Calculated properties

Calculations on gas-phase ligand exchange between TiH2Cl2 and AlH3 to form TiH3Cl and AlH2Cl with collision-limit rate theory on ωB97M-V//ωB97X-D3(BJ) (remark: not checked against measurements; no saddle was found, and the real rate may be far lower; the pair may be trapped as a complex) yield a log10 k∞ at 100 °C (upper limit, k∞ in cm³ molecule⁻¹ s⁻¹) of -14.4, a log10 k∞ at 200 °C (upper limit, k∞ in cm³ molecule⁻¹ s⁻¹) of -13.2, a log10 k∞ at 300 °C (upper limit, k∞ in cm³ molecule⁻¹ s⁻¹) of -12.4 and a log10 k∞ at 400 °C (upper limit, k∞ in cm³ molecule⁻¹ s⁻¹) of -11.8.
With r²SCAN, we obtain for B on Ga's site next to O on As's site in zinc-blende GaAs (F-43m) (charge -1, Cs symmetry, local vibrational mode: the 4th highest of 4) a ¹¹B→¹⁰B isotope shift of the harmonic frequency for the defect's B atom of 9.8 cm-1 and an isotopic shift in harmonic frequency when the defect's ¹⁶O is replaced by ¹⁸O of -6.5 cm-1.
Calculations on an O atom (bonded to 3 In at 2.04 to 2.07 Å) in amorphous In-Zn-O with In:Zn = 5:1 (melt-quench model no. 3, without defects) with LAK on r²SCAN geometries (remark: such values missed their lab check; a learned potential made the glass) yield a C_Q(¹⁷O) of 4.65 MHz.
Calculations on Si-site Ir impurity at the 30-degree Shockley partial dislocation in cubic Si (Fd-3m) (Burgers vector 1/6⟨112⟩, line along ⟨110⟩, glide plane (111), core structure: glide set, with its core atoms paired along the line, one defect per 15.4 Å of line) with HSE06 on r²SCAN geometries (remark: not checked against measurements) yield a thermodynamically stable defect charge state at the core, midgap Fermi level of -1 e, a stable q (bulk site, EF − EV = Eg/2) of 1 e, a charge transition level ε(+1/0) at the dislocation core, relative to the bulk VBM of 0.27 eV, a charge transition level ε(0/-1) at the dislocation core, relative to the bulk VBM of 0.33 eV, a +1/0 charge-state transition energy in the bulk crystal, away from the dislocation, referenced to the bulk valence band edge of 0.61 eV and a 0/-1 charge-state transition energy in the bulk crystal, away from the dislocation, referenced to the bulk valence band edge of 0.93 eV.
Calculations on AlCpCl2 adsorbed on Al/Cu-terminated η2-CuAl(001) (axes b < c < a) with RPBE//rev-vdW-DF2 (remark: the same calculation in rev-vdW-DF2 missed its lab check) yield an adsorbate binding energy (negative = attractive) of -0.97 eV and a formation energy referenced to solid Al and gas-phase CH4, HCl and H2 of 3.46 eV.
With PBEsol on r²SCAN+rVV10 geometries, we obtain for Sr4Ti3O10:Pb (Ruddlesden-Popper structure, 2 Pb in place of Sr per 2 f.u.) (lowest-energy ordering found, stress-free, space group P-1, RP reference cell with a ≤ b) (remark: this method missed its lab check) an ε∞ along a of 6.40, a high-frequency dielectric constant along b of 6.23 and a c-axis electronic dielectric constant of 6.17.
Calculations on a Ga atom (bonded to 4 O; 3.87 Å from the defect) at interstitial H (charge -1; as H on metal; nearest metals Zn at 1.5 Å, Zn at 2.0 Å, Zn at 2.7 Å, Zn at 2.8 Å and Zn at 3.0 Å) in amorphous Ga-Zn oxide (Ga:Zn = 1:5) with r²SCAN (remark: not checked against measurements; a learned potential made the glass; usually not the lowest form at this charge; without the cell's charged background, about 0.2 eV higher per unit of positive charge; with the core hole its sign may differ) yield an initial-state Ga 1s core-level binding energy shift relative to the Ga average in the defect-free film of -0.23 eV and an initial-state ΔBE(Ga 1s) vs. the same atom without the defect of -0.02 eV.
Calculations on interstitial H near the interface of amorphous ZrO2 on amorphous Al2O3 (4.2 Å into the amorphous ZrO2 from interface 2, bonded to 1 O at charge +1, bonded to 2 Zr at charge -2) with HSE (remark: one site in one model) yield a net spin moment, q = -1 of 0.00 μ_B, a shortest bond length of the H atom, to Zr, charge state -1 of 1.975 Å and a Q(H) from IAO analysis, charge state -1 of -0.27 e.
Calculations on an F atom (bonded to C; one of 6 alike) of intact adsorbed hexafluoroacetylacetone (enol) on a-Al2O3 (7.2 F/nm²) (at a coverage of 0.90/nm²) with r²SCAN+rVV10 (remark: one small patch, and a learned potential made the glass; the surface is metastable, as it has a lower form) yield a length of the F–C bond of 1.33 Å and a height above the topmost non-hydrogen atom of the adsorbate-free surface of 2.5 Å.
Calculations on the reaction Zr* + F* + CH3OH(g) → Zr(OCH3)* + HF(g) at a top Zr atom (originally bonded to 6 F) on amorphous ZrF4 model (lateral cell area of 1.39 nm²) with RPBE//r²SCAN+rVV10 (remark: not checked against measurements; one site of one small amorphous model) yield a reaction energy for uptake of the ligand of 0.15 eV.
With harmonic transition-state theory on rev-vdW-DF2, we obtain for scission of surface-bound W(C2H5)Br4 into surface-bound WBr4 and C2H5 on W(110) (remark: this method missed its lab check on barriers; only an estimate, as no saddle converged; a reactant or product has no intact minimum) a common logarithm of the rate constant of the back reaction in s⁻¹ per site, at 300 °C and unit coverages of -1.6.
With LAK on r²SCAN geometries, we obtain for an In atom (bonded to 5 O; 3.29 Å from the defect) at interstitial H (charge -1; as H on metal; nearest metals Ga at 1.7 Å, Ga at 1.8 Å, Ga at 2.7 Å, Ga at 3.2 Å and Ga at 3.2 Å) in amorphous In-Ga-O with In:Ga = 1:5 (remark: such values missed their lab check, which had only other elements; a learned potential made the glass; usually not the lowest form at this charge) a ¹¹⁵In quadrupolar coupling constant C_Q of -171 MHz.